At the PET-OMat-S (machine-learned potential) level, a neutral palladium-site vacancy (next to 2 Cu, 6 In and 6 Pd) in Pd6CuIn5 (space group C2/m) (24-atom host supercell, chemical potentials taken from the elemental phases) shows a ΔE_f of 0.9 eV.